DFT results

PET-MAD-S 1.6 (machine-learned potential) gives LiAgPb2S3 (Cm) a lowest zone-center optical phonon frequency (negative if imaginary) of 38.61 cm⁻¹.

EAM (force field) predicts that W3Mo3Ni2 (P4mm) has a lowest zone-center optical phonon frequency (negative if imaginary) of 84.41 cm⁻¹.

PBEsol predicts that orthorhombic intermetallic NbRhCu₂Ni₂ (Imm2) has a lowest zone-center optical phonon frequency (negative if imaginary) of 98.29 cm⁻¹.

MACE-MPA-0 (machine-learned potential) predicts that orthorhombic Sr₂Y₂CuAgO₈ (Amm2) has a lowest zone-center optical phonon frequency (negative if imaginary) of -174.8 cm⁻¹.

PBEsol gives tetragonal intermetallic FePt₂Rh (I4̄m2) a lowest zone-center optical phonon frequency (negative if imaginary) of 121.0 cm⁻¹.

PET-OMat-S (machine-learned potential) predicts that SnBi2Se2Te2 (I-4m2) has a lowest zone-center optical phonon frequency (negative if imaginary) of -105.2 cm⁻¹.

rev-vdW-DF2 predicts that rhombohedral ZrSeHBr (R3m) has a lowest zone-center optical phonon frequency (negative if imaginary) of 121.1 cm⁻¹.

HSEsol gives tetragonal intermetallic W₅Rh (P4/mmm) a lowest zone-center optical phonon frequency (negative if imaginary) of 93.58 cm⁻¹.

Stillinger-Weber (force field) predicts that trigonal cadmium mercury zinc telluride (Cd₃Hg₂ZnTe₆) (P3m1) has a lowest zone-center optical phonon frequency (negative if imaginary) of 21.32 cm⁻¹.

PBEsol predicts that Co2In (P63/mmc) has a lowest zone-center optical phonon frequency (negative if imaginary) of -103.8 cm⁻¹.

r2SCAN gives tetragonal lithium cadmium aluminum telluride (LiCd₂AlTe₄) (I4̄2m) a lowest zone-center optical phonon frequency (negative if imaginary) of 45.40 cm⁻¹.

HSE06 predicts that tetragonal barium manganese silicide (BaMn₂Si₂) (I4/mmm) (remark: doubtful: it relaxed to a cell whose proportions differ from the given one's by over 8%) has a lowest zone-center optical phonon frequency (negative if imaginary) of 120.9 cm⁻¹.